First-principles data

When Ag3NiCu2Sn2 (space group Amm2, #38) is calculated with SevenNet-0 (machine-learned potential), the formation energy is 0.0 eV per atom.